Simulation summary

When Ge on Al's site next to interstitial H in wurtzite AlN (space group P63mc) (charge -1, spin 1/2, about Cs symmetry, nucleus: Al with 4 N at 1.85 to 1.90 Å, 3.18 Å from the atom with the most spin) is calculated with HSE06 (remark: this charge is never the stable one), the ²⁷Al quadrupolar coupling constant is -3.93 MHz, the EFG asymmetry parameter η is 0.77, the local spin population from Voronoi analysis is 0.000 electrons, the s contribution to the site's PAW-sphere spin magnetisation is -0.001 electrons and the p contribution to the site's PAW-sphere spin magnetisation is -0.001 electrons.
When the aqueous cleavage of the W-O bond of WO2(OH)-OWO2OH (a cluster model of WO3) by HF (no further explicit waters, etchant at 1 mol/L, a path on which the metal first binds the new group) is calculated with ωB97M-V/C-PCM//B3LYP-D4 (remark: this method missed its lab check; includes the metal's uptake of water; the metal may hold too few waters; forms with a further bridge, which can be much lower, were left out), the complexation free energy at 25 °C (reactant complex minus separated reactants) is 19.3 kJ/mol, the ΔG_TS1 referenced to the separate reactants (W–F bond making and H transfer, T = 25 °C) is 16.5 kJ/mol, the G(intermediate) − G(separated reactants) at 25 °C (bond intact, new non-aqua ligand on the metal) is -40.2 kJ/mol, the Gibbs energy of the W–O cleavage transition state (TS2) at 25 °C measured from the reactants at infinite separation is 10.9 kJ/mol and the Gibbs free energy of the product complex relative to the separated reactants at 25 °C is 8.4 kJ/mol.
When O-deficient, Tb-doped monoclinic ZrO₂ (P21/c), 18.8% of cation sites holding Tb and 4.69% of O sites empty for charge neutrality (fully relaxed Zr₂₆Tb₆O₆₁ supercell, one special quasi-random structure) is calculated with PBEsol (remark: not checked against measurements; the polar phase is strongly distorted; a more distorted form of the stress-free polar phase is lower), the total energy relative to the ferroelectric orthorhombic phase (Pca21) is -20.7 meV per formula unit.
When the silicon–strontium complex (Si_{Hf}–Sr_{Hf}) in Hf1 O4 Zr1 (space group Pc) (polar orthorhombic phase, Hf and Zr in alternate (001) planes, charge -1, spin 1/2, about C1 symmetry, nucleus: Hf with 7 O at 2.07 to 2.21 Å, 2.14 Å from the atom with the most spin) is calculated with HSE06 (remark: this charge is never the stable one), the local spin population from Voronoi analysis is -0.008 electrons, the p contribution to the site's PAW-sphere spin magnetisation is -0.001 electrons and the d-orbital spin population in the atom's PAW sphere is -0.008 electrons.
We ran HSE06 on S on C's site next to a vacancy of C in 4H-SiC (space group P63mc) (4H polytype, charge +1, spin 1/2, on the hexagonal site of C and the quasi-cubic site of C, about Cs symmetry, nucleus: Si with 4 C at 1.87 to 1.90 Å, 3.07 Å from the atom with the most spin, mean of 2 alike) and found that its local spin population from Voronoi analysis is 0.012 electrons, its s contribution to the site's PAW-sphere spin magnetisation is 0.001 electrons, its p contribution to the site's PAW-sphere spin magnetisation is 0.006 electrons and its d-orbital spin population in the atom's PAW sphere is 0.004 electrons.
We ran HSE06 on diffusion of interstitial boron in zinc-blende CdTe (space group F4̄3m) (path: the lowest for long-range travel, charge +3) (remark: not checked against measurements) and found that its lowest principal value of the elastic dipole difference, saddle point minus orientation-averaged ground state (positive = expansive) is -7.3 eV, its second-largest eigenvalue of the migration dipole tensor P_sad − ⟨P_gs⟩, ground state averaged over its orientations, positive sign for dilation is -6.5 eV and its ΔP_max, largest principal elastic dipole of the transition state after subtracting the orientation-averaged ground-state dipole (positive for dilatation of the crystal) is -1.9 eV.
We ran RPBE//rev-vdW-DF2 on MoI₄* + SiCl₃* -> MoI₃* + SiCl₃I* on Si-terminated Mo₅Si₃ (110) (remark: this method puts whole depositions too far uphill) and found that its energy change of the surface reaction, each species adsorbed on its own is -0.66 eV.
We ran LAK on r2SCAN geometries on an O atom (bonded to 3 Ga at 1.86 to 2.03 Å) in amorphous Ga2O3 (defect-free, quenched sample 6) (remark: such values missed their lab check; a learned potential made the glass) and found that its ¹⁷O NMR quadrupolar coupling parameter C_Q is 3.70 MHz.
We ran r2SCAN+rVV10 on a surface O atom (bonded to H and 2 Ti; level with the adsorbate-free surface's top heavy atom) beside the adsorbed product of the step H2 → H* + H* (H2 dissociates at a bond to H) on bare rutile TiO2(110) (coverage 0.87 per nm²) (remark: the product may have lower forms) and found that its oxygen–hydrogen bond length is 0.97 angstrom and its oxygen–titanium bond length is 2.01 angstrom.
When the reaction Rh(acac)3* → Rh(acac)2* + acac* on Rh(111) precovered with 0.6 acac per nm² (1.57 nm² cell, acac: acetylacetonate) is calculated with RPBE//rev-vdW-DF2 (remark: an earlier saddle may be higher; the reactant is unbound in this method, so this means little), the E_a from the adsorbed reactant is 1.55 eV.
We ran r2SCAN molecular dynamics on the recoil ejection of F from the surface of F-modified Al(111) (4.8 F nm⁻² added to the bare surface) (outermost F atom with 1 F-Al bond to the surface, 8.143 eV recoil along the outward surface normal, 0.83 nm² cell, 0 K, single trajectory) and found that its normal kinetic energy of the F atom at 6.19 fs is 6.21 eV, its normal kinetic energy of the F atom at 13.65 fs is 3.98 eV, its normal kinetic energy of the F atom at 21.34 fs is 2.62 eV, its normal kinetic energy of the F atom at 32.72 fs is 1.80 eV, its normal kinetic energy of the F atom at 46.11 fs is 1.41 eV and its normal kinetic energy of the F atom at 58.33 fs is 1.24 eV.
When the band of the bend of CH bonded to two C and Co (mixed with the bend of CH bonded to two C; the highest in wavenumber of 3 such; 2 modes per cell) at the reacting site after the step aniline → NHPh* + H* (aniline dissociates at a bond to H) on clean Co(0001) surface (lateral cell size 0.8 nm²) is calculated with r2SCAN+rVV10 (remark: such values missed their lab check in r2SCAN+rVV10; the product may have lower forms), the lowest harmonic frequency in the band is 1380 1/cm and the harmonic wavenumber of the highest mode in the band is 1408 1/cm.
We ran HISS on Ba on Hf's site next to a vacancy of O in monoclinic HfO2 (space group P21/c) (on the O site with 3 Hf neighbours at a mean 2.08 Å, net spin 0 μB at charge 0 and 1 μB at charge -1) (remark: the host also self-traps holes; such values missed their lab check) and found that its vertical luminescence energy for valence-band hole capture, initial defect charge -1 is 3.94 eV.
We ran HSE06 on substitutional palladium on the silicon site (Pd_{Si}) in β-Si₃N₄ (space group P6₃/m) (charge -2, spin 1, about Cs symmetry, nucleus: Si with 4 N at 1.64 to 1.77 Å, 2.95 Å from the atom with the most spin, mean of 2 alike) and found that its local spin population from Voronoi analysis is 0.013 electrons, its s contribution to the site's PAW-sphere spin magnetisation is 0.001 electrons, its p contribution to the site's PAW-sphere spin magnetisation is 0.002 electrons and its d-orbital spin population in the atom's PAW sphere is 0.005 electrons.
When SiH2CH3 adsorbed on Si-terminated tetragonal MoSi2(112) precovered with 19.4 Mo per nm² (1.24 nm² cell) is calculated with r2SCAN+rVV10//rev-vdW-DF2 (remark: the same calculation in rev-vdW-DF2 missed its lab check on clean surfaces; the surface itself rearranges; the layer rearranges into a lower form than its reference; an adsorbed state may be short-lived), the formation energy referenced to gas-phase CH₄, SiH₄ and H₂ is -2.86 eV and the change in adsorbate binding energy from the clean surface (positive = weakened, negative = strengthened) is -2.19 eV.
We ran HSE06 on r2SCAN geometries on MgZnO₂ (Pmc21) with 6.25% of the O sites occupied by H (2.6×10²¹ cm⁻³) (ordered alloy, periodic array of neutral dopants, site beside 2 Mg and 2 Zn, at the undoped r2SCAN lattice, site symmetry m, no spin-orbit coupling) (remark: not checked against measurements; another form is close in energy, and other methods may prefer it) and found that its E_F − E_C (undoped host with the same number of electrons in jellium) is 1.692 eV.